Calculated properties

Within r2SCAN meta-GGA, SrYAl4 [I-4m2] is found to have a lowest optical phonon frequency at Γ (imaginary shown as negative) of 100.6 1/cm.
Within GGA-PBEsol, In4Al2NSbAs4 [Pm] is found to have a V/N of 24.8 Å3/atom.